Simulation summary

| Compound | System | Theory | Remark | Solution energy per Be, taking up wurtzite BeO and giving off monoclinic HfO<sub>2</sub> [eV per Be] | abs. change in face-to-face E<sub>vac</sub> offset (doped vs. undoped) [eV] |
|---|---|---|---|---|---|
| isolated slab with 6 metal-atom layers built from bulk P21/c Hf<sub>0.5</sub>Zr<sub>0.5</sub>O<sub>2</sub> in the (-111) orientation | Hf and Zr in alternate planes, bare, doped with 1 Be for Hf and 1 O vacancy per 44 Å² cell, dopants in the middle layers | r²SCAN on r²SCAN+rVV10 geometries | not checked against measurements | 3.068 | 0.35 |